First-principles data

low quartz (silicon dioxide), carbon substitutional on oxygen paired with a phosphorus substitutional on silicon, charge +1, C1 symmetry, atom: the defect's P, with 3 O and 1 C as neighbours / r2SCAN / single-atom (Einstein) wavenumber (stiffest axis, with all other atoms held): 740 cm-1 / single-atom (Einstein) wavenumber (middle axis, with all other atoms held): 722 cm-1 / single-atom (Einstein) wavenumber (softest axis, with all other atoms held): 677 cm-1
N substituting for O at the 180° domain wall on (100) in ferroelectric orthorhombic (Pca2_1) ZrO₂, with the tetragonal pattern reversed and the polar layers in register, charge -1, defect at (0.25, 0.25, 0.25) of the non-polar parent's cell, 4-fold O site, one defect per 51 Å² of wall / HSE06 on r²SCAN+rVV10 geometries (remark: not checked against measurements; uncorrected for its images' field, which can attract the wall) / binding energy to the wall (positive if they attract): -0.009 eV / size of its energy difference between the two domains: 0.002 eV
amorphous InGaZnO4 of low density (5.24 g/cm³), O atom (bonded to 2 In, 1 Ga and 1 Zn; to 1 In, 1 Ga and 1 Zn without the defect; 3.39 Å from the defect) at interstitial H (charge -1; as a hydroxyl; nearest metals Zn at 2.4 Å, Zn at 2.4 Å, Ga at 2.6 Å, In at 2.9 Å and In at 3.5 Å) / HSE06 on r²SCAN geometries (remark: such values missed their lab check; a learned potential made the glass; it may ionize in a larger cell; metals trap two of the electrons, and in HSE06 such forms are almost never as stable as charge +1; the sign means little, as η is near 1) / quadrupole coupling C_Q of ¹⁷O: -2.57 MHz
gas-phase dissociative electron attachment e⁻ + SiH2(NEtMe) → SiH2 + NEtMe⁻ / B2GP-PLYP-D3(BJ)//ωB97X-D3(BJ) (remark: not checked against measurements) / thermochemical threshold energy at 0 K: 2.45 eV
Al(CH₂CHCH₂)I/RhAl(110) with mixed Al/Rh termination / rev-vdW-DF2 / shortest bond from adsorbate Al to surface Rh: 2.37 Å / shortest bond from adsorbate Al to surface Al: 2.71 Å / shortest bond from adsorbate C to surface Rh: 2.23 Å / shortest bond from adsorbate I to surface Rh: 2.86 Å / longest C-C bond length within the adsorbate: 1.50 Å / Al-C bond length within the adsorbate: 2.02 Å
two-atom system of uncharged Fe and Co in free space, lowest state identified, negative values mean the cobalt end is negative / scalar-relativistic r²SCAN / dipole moment (2 Å apart): -0.62 D
gas-phase reaction WOI4 → WI4 + O / r²SCAN-D4//PBE0-D3(BJ) (remark: not checked against measurements) / reaction enthalpy at 298 K: 562.0 kJ/mol
HF/α-Al₂O₃(0001), hydroxylated (terminal OH: 5.1 nm⁻², bridging OH: 5.1 nm⁻²), adsorbed without dissociation, 0.73/nm² / rev-vdW-DF2//r²SCAN+rVV10 (remark: not checked against measurements; at best metastable, as a reacted form is lower in r2SCAN+rVV10) / adsorption energy (negative if bound): -0.84 eV
intermediate species in the vapor-phase ligand exchange of MoF₅ with BH₃ producing MoHF₄ and BH₂F, doublet, with both the old and the new bonds / PBE0-D3(BJ)//ωB97X-D3(BJ) (ωB97X-V for some structures) (remark: not checked against measurements) / enthalpy at 298 K relative to the separated reactants: -80.8 kJ/mol
the gas-phase dissociative electron attachment e⁻ + TaOI2 → TaOI + I⁻ / B2GP-PLYP-D3(BJ)//ωB97X-D3(BJ) (remark: not checked against measurements; a ground state's spin is unsure) / thermochemical threshold energy at 0 K: 1.02 eV
W at an Ru site in a-Ru₈₀P₂₀, averaged over sites / RPBE on r²SCAN geometries (remark: not checked against measurements; a learned potential made the glass; sites were chosen for an easy hop of the host's atom) / binding energy to a neighbouring Ru vacancy (positive if they attract): 0.03 eV / barrier to hop into a neighbouring Ru vacancy: 0.73 eV
reaction HCOOH* + Cl* → HCOO* + HCl* on the Ru(0001) surface / r²SCAN+rVV10//rev-vdW-DF2 (remark: not checked against measurements) / reaction energy (each species adsorbed separately): 0.95 eV
2H-MoS2 (P63/mmc), N on S's site next to Ta on Mo's site, 2H polytype, at the measured lattice, charge 0, Cs symmetry, local vibrational mode: the 2nd highest of 4 / RPBE / harmonic wavenumber: 587 cm-1
ZnO (P63mc) with Sc on 6.25% of the Zn sites (2.6×10²¹ cm⁻³), periodic array of neutral dopants, at the undoped r2SCAN lattice, no spin-orbit coupling / LAK on r²SCAN geometries (remark: not checked against measurements) / band velocity relative to the undoped band's (corrected for the array's band folding, at the Fermi surface): 0.99 / spectral weight kept by the unfolded band (at the Fermi surface): 96 % / share of the band on Sc (at the Fermi surface): 2.5 % / share of the band on the replaced atom before doping (at the Fermi surface): 2.7 %
amorphous In-Ga-Zn-O (In:Ga:Zn = 2:1:1), Ga atom (bonded to 5 O; 1.96 Å from the defect) at an O vacancy (charge +2; the missing O was bonded to 1 In, 1 Ga and 2 Zn; nearest metals Zn at 1.9 Å, Ga at 2.0 Å, In at 2.0 Å, Zn at 2.7 Å and Zn at 3.7 Å) / r2SCAN (remark: not checked against measurements; a learned potential made the glass; includes a lasting rearrangement of the glass; without the cell's charged background, about 0.2 eV higher per unit of positive charge; with the core hole its sign may differ) / initial-state Ga 1s binding-energy shift (relative to its element's mean in the defect-free film): 0.66 eV / initial-state Ga 1s binding-energy shift (relative to the same atom without the defect): 0.33 eV
the gas-phase dissociative electron attachment e⁻ + CoOCl2 → CoCl2 + O⁻ / B2GP-PLYP-D3(BJ)//ωB97X-D3(BJ) (remark: not checked against measurements) / thermochemical threshold energy at 0 K: -0.34 eV
corundum-type gallium(III) oxide, arsenic substitutional on gallium, defects of charge +2 at 1×10²⁰ cm⁻³, no scattering by free electrons or holes, mean over crystal directions / HSE06 (partly with r²SCAN force constants) + T-matrix and Boltzmann transport (remark: the same calculation in r2SCAN missed its lab check on dopants that give free carriers; the defect's scattering is probably a little low) / lattice thermal conductivity at 300 K (with only the defect's force-constant change): 13.8 W/(m K)
freestanding (101)-oriented ZrO₂ thin film 7 cation layers thick, cut from the ferroelectric orthorhombic Pca2_1 phase, polar axis along c, clean surfaces / r²SCAN+rVV10 (remark: this method missed its lab check; it may have no barrier to the lower form; only metastable) / change from the bulk in the spacing between cation layers 1 and 2 (counted from the polarization's positive face): -22.7 % / change from the bulk in the spacing between cation layers 2 and 3 (counted from the polarization's positive face): 9.5 % / change from the bulk in the spacing between cation layers 3 and 4 (counted from the polarization's positive face): -2.7 % / change from the bulk in the spacing between cation layers 4 and 5 (counted from the polarization's positive face): -0.5 % / change from the bulk in the spacing between cation layers 5 and 6 (counted from the polarization's positive face): 6.7 % / change from the bulk in the spacing between cation layers 6 and 7 (counted from the polarization's positive face): -11.3 %
polar-oriented Al₀.₂₅Ga₀.₇₅N with Si₃N₄ overlayers, N atom (bonded to 1 H at 1.02 Å, 1 Al at 1.92 Å and 2 Ga at 1.94 to 1.97 Å; 3.5 Å from the defect's centre; 0.8 Å into the Al0.25Ga0.75N from the interface at the N face (000-1) of Al0.25Ga0.75N) at an N vacancy (charge +3; 2.3 Å into the amorphous Si3N4 from the interface at the N face (000-1) of Al0.25Ga0.75N) in a stack / r²SCAN ΔSCF on HSE06 geometries (remark: atoms' shifts narrowly missed their lab check; one small model of the interface; includes a wider rearrangement of the stack) / core-level N 1s binding-energy shift (relative to the mean line inside the Al0.25Ga0.75N without the defect): 1.71 eV
gaseous InCl3(NMe3), name: trichloro(trimethylamine)indium / ωB97X-D3(BJ) / Hirshfeld charge on the In atom: 0.53 e / Hirshfeld charge on each Cl atom: -0.28 e / Hirshfeld charge on the trimethylamine ligand: 0.31 e
the gas-phase dissociative electron attachment e⁻ + SbOCl2 → SbOCl + Cl⁻ / B2GP-PLYP-D3(BJ)//ωB97X-D3(BJ) (remark: not checked against measurements) / thermochemical threshold energy at 0 K: -2.02 eV
Si₃₀C₁₀O₅₅H₃₀ supercell representing OSG (SiCOH) with 1 terminal methyl per 3 Si, reaction Si-CH3 + H2O → Si-OH + CH4 of one molecule with one Si-CH3 bond, at one 1.83 Å bond picked as typical, with the attacked Si bonded to O at 1.61, O at 1.62, O at 1.64 and C at 1.83 Å, and the leaving C to 3 H and 1 Si at angles of 110°, 111° and 112° to the bond, before the molecule comes / r²SCAN+rVV10 (remark: the glass is a bond-switching model) / Bader charge of the attacked Si: 3.16 e / Bader charge of the leaving C: -0.74 e
the reaction NiO(Me-amd)* → NiO* + Me-amd* on Ni(111), Me-amd: N,N'-dimethylacetamidinate / optB88-vdW//rev-vdW-DF2 (remark: this method puts whole depositions too far uphill) / reaction energy (each species adsorbed separately): 0.59 eV
beta-Si3N4 (P63/m), As on Si's site, charge -2, spin 1/2, about C1 symmetry, nucleus: Si with 4 N at 1.71 to 1.77 Å, 3.11 Å from the atom with the most spin / HSE06 (remark: this charge is never the stable one; the isotropic part lacks core polarization) / principal ²⁹Si hyperfine value (smallest in size): -15.0 MHz / principal ²⁹Si hyperfine value (middle in size): -15.3 MHz / principal ²⁹Si hyperfine value (largest in size): -18.3 MHz
bixbyite indium(III) oxide (Ia-3), fluorine interstitial defect, charge 0, spin 1/2, about C1 symmetry, nucleus: In with 6 O at 2.12 to 2.27 Å, 2.27 Å from the atom with the most spin / r²SCAN on HSE06 geometries / quadrupole coupling eQVzz/h of ¹¹⁵In: 121 MHz / net spin on the atom (in its Voronoi cell): -0.004 electrons
Si(111), with one H on each top Si atom, after adsorbing 0.9 HF per nm², removal of one surface atom as SiF(g), 1.15 nm² cell / r²SCAN+rVV10 (remark: not checked against measurements; a rebuilt layer, which a real surface needn't reach; an upper bound) / removal energy (at the easiest site found, with any ligands taken from the surface): 6.42 eV
interstitial B at the (011) twin boundary in C54 TiSi2, one solute atom per 1.13 nm², with a the shortest axis and c the longest / RPBE (remark: not checked against measurements; the fracture surfaces are metastable) / Rice-Wang change in the work of separation per solute atom (negative if embrittling) (solute at its most stable site on either fracture surface): -0.88 eV
tantalum phosphide (I4₁md), freestanding nanowire (growth direction [100], diameter 0.98 nm), 16-atom Ta₈P₈ repeat unit / r2SCAN (remark: magnetic here, unlike the bulk, perhaps spuriously) / density of states at the Fermi level: 0.259 states/(eV atom)
rutile SnO2 (P42/mnm), Ca on Sn's site, charge -2, no free-carrier scattering, 1e20 defects/cm³ / r²SCAN + T-matrix and Boltzmann transport (remark: this method missed its lab check on dopants that give free carriers; the defect's scattering is probably a little low) / mean phonon-defect scattering rate (1.5 THz): 0.84 ns⁻¹ / mean phonon-defect scattering rate (2 THz): 2.4 ns⁻¹ / mean phonon-defect scattering rate (3 THz): 21 ns⁻¹ / mean phonon-defect scattering rate (4 THz): 52 ns⁻¹ / mean phonon-defect scattering rate (6 THz): 120 ns⁻¹ / mean phonon-defect scattering rate (8 THz): 93 ns⁻¹
amorphous HfO₂ surface with an OH density of 6.7 nm⁻², reaction C5H13O2Si* + H2O → C5H14O3Si + H* at a full inhibitor layer of trimethoxy(propyl)silane (bound by Si(nPr)(OMe)3 + H* → SiC5H13O2* + CH4O; 2.5 per nm²), 1.19 nm² periodic slab model / rev-vdW-DF2//r²SCAN+rVV10 (remark: r2SCAN+rVV10 missed its lab check on layers' densities and losses; a higher saddle may lie on the way; one patch of a glass that a learned potential made) / activation barrier (from the adsorbed state): 1.40 eV / transition-state energy (relative to the separated reactants): 0.84 eV
polar orthorhombic (Pca21) HfO2 with Al on 3.12% of the cation sites, Gd on 3.12% of the cation sites and compensating vacancies on 1.56% of the O sites, stress-free, one quasi-random Hf30AlGdO63 cell, single domain, axis 1 the long one and 3 along the polarization as counted from fluorite / LDA (remark: not checked against measurements) / elastic constant C44: 86 GPa / elastic constant C55: 86 GPa / elastic constant C66: 127 GPa
amorphous In-Ga-Zn-O (In:Ga:Zn = 1:1:2), Zn atom (bonded to 4 O at 1.90 to 2.03 Å) (the higher in coupling of 2 such), quenched sample no. 1, free of defects / r2SCAN (remark: such values missed their lab check; a learned potential made the glass) / quadrupole coupling C_Q of ⁶⁷Zn: 19.8 MHz / field-gradient asymmetry η: 0.88